Calculated properties

Q: What does r2SCAN+rVV10 give for Ni2OCN2 [P-6m2]?
A: The formation energy is -0.36 eV/atom.

Task: estimate the DFT-r2SCAN result for KH4Cl5 [I4_1/a].
Answer: formation energy -0.92 eV/atom

Q: What does DFT-r2SCAN give for the rubidium lithium calcium telluride RbLiCaTe2 [I-4m2]?
A: The formation energy is -1.42 eV/atom.

Q: What does r2SCAN+rVV10 give for Cs4I3Cl [P4/mmm]?
A: The formation energy is -1.92 eV/atom.

Q: What does r2SCAN+D4 give for NbIBr3 [P-1]?
A: The formation energy is -0.93 eV/atom.

Q: What does HSEsol give for the silver zirconium sulfide Ag2ZrS3 [P31m]?
A: The formation energy is -0.93 eV/atom.

Q: What does DFT-r2SCAN give for Be5As2Se2 [P-4m2]?
A: The formation energy is -0.51 eV/atom.

As measured, CaH2 (Pnma) has a formation enthalpy of -186.2 kJ/mol (298 K).
Task: estimate the DFT-r2SCAN result for Ni2In-type CaH2.
Answer: formation energy -0.61 eV/atom

Task: estimate the DFT-r2SCAN result for the strontium calcium arsenide SrCa2As2 [P-3m1].
Answer: formation energy -1.40 eV/atom

Q: What does DFT-r2SCAN give for the europium copper silicide EuCu2Si2 [I4/mmm]?
A: The formation energy is -0.50 eV/atom.

Q: What does r2SCAN+rVV10 give for NaSi2N3 [Cmc2_1]?
A: The formation energy is -1.27 eV/atom.

Task: estimate the r2SCAN+U result for Ni9O8F2 [R-3m].
Answer: formation energy -1.38 eV/atom

Task: estimate the r2SCAN+U result for the lithium manganese iron chloride LiMnFeCl6 [C2].
Answer: formation energy -1.41 eV/atom

Q: What does DFT-PBE give for Ti2NbMo intermetallic [F-43m]?
A: The formation energy is -0.02 eV/atom.

Task: estimate the DFT-r2SCAN result for ScNi2Al3 intermetallic [P4/mmm].
Answer: formation energy -0.56 eV/atom

Task: estimate the DFT-r2SCAN result for BaNiSn3 intermetallic [I4mm].
Answer: formation energy -0.49 eV/atom